Simulation summary

| Compound | Space group | System | Method | Remark | Smallest-magnitude principal value of the ¹⁷O hyperfine tensor [MHz] | ¹⁷O principal hyperfine coupling constant (middle by magnitude) [MHz] | Principal component of A(¹⁷O) with the largest absolute value [MHz] | Core-polarization contribution to the ¹⁷O isotropic hyperfine coupling constant [MHz] |
|---|---|---|---|---|---|---|---|---|
| m-zirconia | - | Ge_Zr–Sc_Zr pair, charge 0, spin 1/2, about C1 symmetry, nucleus: O with 3 Zr at 2.11 to 2.17 Å and 1 O at 2.16 Å, 2.16 Å from the atom with the most spin | HSE | a lower, rearranged state exists | 0.19 | 0.39 | -208 | 59.6 |
| hafnium oxide | Pca21, #29 | C_O–F_O pair, charge 0, spin 1/2, on the O site with 3 Hf at a mean 2.10 Å and the O site with 4 Hf at a mean 2.18 Å, about C1 symmetry, nucleus: O with 4 Hf at 2.14 to 2.25 Å, 2.53 Å from the atom with the most spin | HSE | this charge is never the stable one; the electron may be partly the host's own | -19.5 | -19.6 | -48.9 | 7.59 |